Na<sub>6</sub>MnO<sub>4</sub> (P6<sub>3</sub>mc, No. 186) was studied in DFT-PBEsol, where its E<sub>form</sub> equals -1.26 eV per atom.
Within DFT-PBEsol, B<sub>12</sub>GeC<sub>2</sub> (Cm, No. 8) (uniaxial strain ε = +2.4% along [001]) is found to have an average volume per atom of 8.1 Å^3/atom.
Within GW (G0W0 from PBEsol), rhombohedral LaAlO<sub>3</sub> (R-3c, No. 167) (under biaxial strain of +3% in the (11-20) plane) is found to have a calculated energy gap of 4.77 eV. In experiments on unstrained LaAlO3 (perovskite, R-3c), the band gap is 5.6 eV.
Pb<sub>2</sub>HfZrO<sub>6</sub> (P4/mmm, No. 123) (in the unit cell of Pb<sub>2</sub>HfTiO<sub>6</sub>) was studied in DFT-r2SCAN, where its average nearest-neighbour interatomic distance equals 2.181 Å and its average nearest-neighbor distance at the 6-coordinate Zr site equals 2.023 Å.